Computed values

gaseous RuH2(CO), name: carbonyldihydridoruthenium by binary-encounter-Bethe (BEB) theory on Hartree-Fock orbitals with an ωB97M-V threshold (remark: not checked against measurements; Hartree-Fock's electronic state may differ from DFT's) -> electron-impact ionization rate coefficient (Maxwellian electrons, kT = 2 eV) 3.6e-16 m³/s, electron-impact ionization rate coefficient (Maxwellian electrons, kT = 3 eV) 2.6e-15 m³/s, electron-impact ionization rate coefficient (Maxwellian electrons, kT = 5 eV) 1.5e-14 m³/s, electron-impact ionization rate coefficient (Maxwellian electrons, kT = 10 eV) 7.1e-14 m³/s
gaseous Hf(OMe)4, name: tetramethoxohafnium by binary-encounter-Bethe (BEB) theory on Hartree-Fock orbitals with an ωB97M-V threshold (remark: not checked against measurements; Hartree-Fock's electronic state may differ from DFT's) -> electron-impact ionization rate coefficient (Maxwellian electrons, kT = 2 eV) 4.4e-16 m³/s, electron-impact ionization rate coefficient (Maxwellian electrons, kT = 3 eV) 3.6e-15 m³/s, electron-impact ionization rate coefficient (Maxwellian electrons, kT = 5 eV) 2.4e-14 m³/s, electron-impact ionization rate coefficient (Maxwellian electrons, kT = 10 eV) 1.3e-13 m³/s
gaseous AlHPh, name: hydrido(phenyl)aluminium by binary-encounter-Bethe (BEB) theory on Hartree-Fock orbitals with an ωB97M-V threshold (remark: not checked against measurements) -> electron-impact ionization rate coefficient (Maxwellian electrons, kT = 2 eV) 1.1e-15 m³/s, electron-impact ionization rate coefficient (Maxwellian electrons, kT = 3 eV) 6.1e-15 m³/s, electron-impact ionization rate coefficient (Maxwellian electrons, kT = 5 eV) 3e-14 m³/s, electron-impact ionization rate coefficient (Maxwellian electrons, kT = 10 eV) 1.3e-13 m³/s
gaseous Ru(C4H6)(CO)3, name: (butadiene)tricarbonylruthenium by binary-encounter-Bethe (BEB) theory on Hartree-Fock orbitals with an ωB97M-V threshold (remark: not checked against measurements; Hartree-Fock's electronic state may differ from DFT's) -> electron-impact ionization rate coefficient (Maxwellian electrons, kT = 2 eV) 5.8e-16 m³/s, electron-impact ionization rate coefficient (Maxwellian electrons, kT = 3 eV) 4.1e-15 m³/s, electron-impact ionization rate coefficient (Maxwellian electrons, kT = 5 eV) 2.5e-14 m³/s, electron-impact ionization rate coefficient (Maxwellian electrons, kT = 10 eV) 1.3e-13 m³/s
gaseous CrO2F2, name: difluorodioxochromium by binary-encounter-Bethe (BEB) theory on Hartree-Fock orbitals with an ωB97M-V threshold (remark: not checked against measurements; its ionization threshold is unsure; Hartree-Fock's electronic state may differ from DFT's) -> electron-impact ionization rate coefficient (Maxwellian electrons, kT = 2 eV) 1.7e-17 m³/s, electron-impact ionization rate coefficient (Maxwellian electrons, kT = 3 eV) 2.7e-16 m³/s, electron-impact ionization rate coefficient (Maxwellian electrons, kT = 5 eV) 3.1e-15 m³/s, electron-impact ionization rate coefficient (Maxwellian electrons, kT = 10 eV) 2.6e-14 m³/s
gaseous SiMe2(SMe), name: (methanethiolato)dimethylsilicon by binary-encounter-Bethe (BEB) theory on Hartree-Fock orbitals with an ωB97M-V threshold (remark: not checked against measurements) -> electron-impact ionization rate coefficient (Maxwellian electrons, kT = 2 eV) 9.3e-16 m³/s, electron-impact ionization rate coefficient (Maxwellian electrons, kT = 3 eV) 5.2e-15 m³/s, electron-impact ionization rate coefficient (Maxwellian electrons, kT = 5 eV) 2.7e-14 m³/s, electron-impact ionization rate coefficient (Maxwellian electrons, kT = 10 eV) 1.2e-13 m³/s
gaseous SiH2FI, name: fluoroiodosilane by binary-encounter-Bethe (BEB) theory on Hartree-Fock orbitals with an ωB97M-V threshold (remark: not checked against measurements) -> electron-impact ionization rate coefficient (Maxwellian electrons, kT = 2 eV) 3.2e-16 m³/s, electron-impact ionization rate coefficient (Maxwellian electrons, kT = 3 eV) 2.5e-15 m³/s, electron-impact ionization rate coefficient (Maxwellian electrons, kT = 5 eV) 1.5e-14 m³/s, electron-impact ionization rate coefficient (Maxwellian electrons, kT = 10 eV) 7.2e-14 m³/s
gaseous YI3, name: yttrium triiodide by binary-encounter-Bethe (BEB) theory on Hartree-Fock orbitals with an ωB97M-V threshold (remark: not checked against measurements; Hartree-Fock's electronic state may differ from DFT's) -> electron-impact ionization rate coefficient (Maxwellian electrons, kT = 2 eV) 9.7e-16 m³/s, electron-impact ionization rate coefficient (Maxwellian electrons, kT = 3 eV) 7.3e-15 m³/s, electron-impact ionization rate coefficient (Maxwellian electrons, kT = 5 eV) 4.2e-14 m³/s, electron-impact ionization rate coefficient (Maxwellian electrons, kT = 10 eV) 1.8e-13 m³/s
gaseous TeOBr, name: bromooxotellurium by binary-encounter-Bethe (BEB) theory on Hartree-Fock orbitals with an ωB97M-V threshold (remark: not checked against measurements) -> electron-impact ionization rate coefficient (Maxwellian electrons, kT = 2 eV) 3.2e-16 m³/s, electron-impact ionization rate coefficient (Maxwellian electrons, kT = 3 eV) 2.5e-15 m³/s, electron-impact ionization rate coefficient (Maxwellian electrons, kT = 5 eV) 1.5e-14 m³/s, electron-impact ionization rate coefficient (Maxwellian electrons, kT = 10 eV) 7.3e-14 m³/s
gaseous SiH3OO, name: silylperoxyl radical by binary-encounter-Bethe (BEB) theory on Hartree-Fock orbitals with an ωB97M-V threshold (remark: not checked against measurements) -> electron-impact ionization rate coefficient (Maxwellian electrons, kT = 2 eV) 5.9e-17 m³/s, electron-impact ionization rate coefficient (Maxwellian electrons, kT = 3 eV) 6.6e-16 m³/s, electron-impact ionization rate coefficient (Maxwellian electrons, kT = 5 eV) 5.6e-15 m³/s, electron-impact ionization rate coefficient (Maxwellian electrons, kT = 10 eV) 3.6e-14 m³/s
gaseous TiCl2(NH2)2, name: diamidodichlorotitanium by binary-encounter-Bethe (BEB) theory on Hartree-Fock orbitals with an ωB97M-V threshold (remark: not checked against measurements; Hartree-Fock's electronic state may differ from DFT's) -> electron-impact ionization rate coefficient (Maxwellian electrons, kT = 2 eV) 2.6e-16 m³/s, electron-impact ionization rate coefficient (Maxwellian electrons, kT = 3 eV) 2.4e-15 m³/s, electron-impact ionization rate coefficient (Maxwellian electrons, kT = 5 eV) 1.7e-14 m³/s, electron-impact ionization rate coefficient (Maxwellian electrons, kT = 10 eV) 9.6e-14 m³/s
gaseous BBr2I, name: dibromoiodoborane by binary-encounter-Bethe (BEB) theory on Hartree-Fock orbitals with an ωB97M-V threshold (remark: not checked against measurements) -> electron-impact ionization rate coefficient (Maxwellian electrons, kT = 2 eV) 4.7e-16 m³/s, electron-impact ionization rate coefficient (Maxwellian electrons, kT = 3 eV) 3.9e-15 m³/s, electron-impact ionization rate coefficient (Maxwellian electrons, kT = 5 eV) 2.4e-14 m³/s, electron-impact ionization rate coefficient (Maxwellian electrons, kT = 10 eV) 1.2e-13 m³/s